Ta5W4Al (space group P4/mmm)
functional: EAM (force field)
remark: without LO-TO splitting
ω_max(Γ): 251 cm-1

K2HSBr (space group P21/m)
functional: DFT-PBEsol
remark: without LO-TO splitting
ω_max(Γ): 2562 cm-1

Sc4ZrRh (space group C2/m)
functional: PET-OMat-S (machine-learned potential)
remark: without LO-TO splitting
ω_max(Γ): 254 cm-1

SnGe4Si (space group Cm)
functional: DFT-PBEsol
remark: without LO-TO splitting
ω_max(Γ): 376 cm-1

HfPt2Cu (space group Pmmn)
functional: MACE-MPA-0 (machine-learned potential)
remark: without LO-TO splitting
ω_max(Γ): 170 cm-1

TaTi2SiC4 (space group P3m1)
functional: DFT-PBEsol
remark: without LO-TO splitting
ω_max(Γ): 753 cm-1

Pt5Ag6 (space group C2/m)
functional: PET-OMAD-S (machine-learned potential)
remark: without LO-TO splitting
ω_max(Γ): 187 cm-1

Ag8Cu (space group P-31m)
functional: MEAM (force field)
remark: without LO-TO splitting
ω_max(Γ): 163 cm-1